Calculated properties

crystal, symmetry, system, method, remark, result
Pt_ad on free-standing ML β-As, -, -, dielectric-dependent range-separated hybrid r2SCAN, the same atoms are lower as another defect; such values missed their lab check, ε(0/1−) − E_v 2.17 eV; E_c − ε(0/1−) 0.91 eV; vacuum-referenced (0/-1) charge transition level -4.12 eV
GaN, -, Au_Ga, r2SCAN with HSE06 band edges, "spin-orbit coupling matters here, and is left out; less sure for a partly filled d or f shell; the host's gap may be too narrow", ε(1+/0) − E_v 1.00 eV; E_c − ε(1+/0) 2.21 eV; ε(0/1−) − E_v 1.70 eV; E_c − ε(0/1−) 1.51 eV; ε(1−/2−) − E_v 2.35 eV; E_c − ε(1−/2−) 0.87 eV
substitutional defect Mn_Zr in an unsupported 1T-ZrS2 sheet one monolayer thick, -, -, DFT-HSE06, the defect holds the carrier little better than the perfect sheet does; such values missed their lab check, ε(2+/0) − E_v 0.13 eV; E_c − ε(2+/0) 1.92 eV; vacuum-referenced (+2/0) charge transition level -6.98 eV
amorphous indium zinc oxide (1:3 In:Zn) with one O replaced by N, -, "at an O site originally bonded to Zn at 1.93 Å, Zn at 2.02 Å, Zn at 2.03 Å, In at 2.11 Å", DFT-r2SCAN, "a learned potential made the glass; not checked against measurements, and a related check on crystals missed; one site in one model", ε(1+/1−) − E_v 0.47 eV
alpha-Al2O3, -, "(Cu_i + N_O) complex, in its lowest form at each charge", DFT-HSE06, not checked against measurements, "ε(2+/1+) − E_v 1.60 eV; dε(+2/+1)/dP, referenced to the VBM -7 meV/GPa; pressure coefficient of E_C − ε(+2/+1) 59 meV/GPa"
B-Ta2O5, C2/c, interstitial Au, r2SCAN with HSE06 band edges, "a lower state may be missing; spin-orbit coupling matters here, and is left out; less sure for a partly filled d or f shell; the host's gap is unsure", ε(3+/1+) − E_v 1.75 eV; E_c − ε(3+/1+) 2.99 eV
monoclinic Ga2O3, -, "W_Ga, on the Ga site with 6 O neighbours at a mean 2.00 Å, net spin 0 μB at charge +3 and 1 μB at charge +2", HISS, this method missed its lab check, ε(3+/2+) − E_v 2.38 eV; E_c − ε(3+/2+) 3.01 eV
amorphous gallium zinc oxide (2:1 Ga:Zn) with one O replaced by N, -, "at an O site originally bonded to Ga at 1.85 Å, Ga at 1.90 Å, Ga at 1.90 Å", DFT-HSE06, "a learned potential made the glass; not checked against measurements, and a related check on crystals missed; one site in one model", ε(1+/1−) − E_v 1.74 eV
β-N4Si3, -, Er_Si, r2SCAN with HSE06 band edges, the host's gap may be too narrow; this method missed its lab check; 4f levels left out, ε(0/1−) − E_v 0.81 eV; E_c − ε(0/1−) 4.96 eV
NH on P's site in free-standing monolayer phosphorene, -, -, rev-vdW-DF2, such values missed their lab check, ε(1+/0) − E_v -0.37 eV; E_c − ε(1+/0) 1.16 eV; vacuum-referenced (+1/0) charge transition level -5.53 eV; ε(0/1−) − E_v 0.66 eV; E_c − ε(0/1−) 0.12 eV; vacuum-referenced (0/-1) charge transition level -4.50 eV
extra Se atom on the surface of free-standing pentagonal monolayer PdSe2, -, -, r2SCAN+rVV10, such values missed their lab check, ε(0/1−) − E_v 1.80 eV; E_c − ε(0/1−) -0.19 eV; vacuum-referenced (0/-1) charge transition level -3.81 eV
zinc-blende GeSi, F-43m, Nb on Ge's site, G0W0@r2SCAN + r2SCAN relaxation energies, less sure for a partly filled d or f shell; a charge may not be stable; not converged with the cell's size; not checked against measurements, ε(1+/0) − E_v 0.31 eV
P on S's site beside a vacancy of S in the same plane in free-standing monolayer 2H-MoS2, -, -, DFT-HSE06, such values missed their lab check, ε(1−/2−) − E_v 2.64 eV; E_c − ε(1−/2−) -0.42 eV; vacuum-referenced (-1/-2) charge transition level -3.74 eV
cubic BAs, F-43m, interstitial H, DD-RSH-CAM, not checked against measurements, ε(1+/0) − E_v 0.72 eV; E_c − ε(1+/0) 1.07 eV; ε(0/1−) − E_v 0.97 eV; E_c − ε(0/1−) 0.82 eV
substitutional defect P_Se in an unsupported 1T-ZrSe2 sheet one monolayer thick, -, -, r2SCAN+rVV10, depends on the cell's size; such values missed their lab check, ε(2+/1+) − E_v -0.39 eV; E_c − ε(2+/1+) 1.23 eV; vacuum-referenced (+2/+1) charge transition level -6.38 eV
A-type La2O3, -, "N_O, in its lowest form at each charge", DFT-r2SCAN, its two charges lie on unlike sites or axes; not checked against measurements, "ε(0/1−) − E_v 1.58 eV; dε(0/-1)/dP, referenced to the VBM -5 meV/GPa; pressure coefficient of E_C − ε(0/-1) 6 meV/GPa"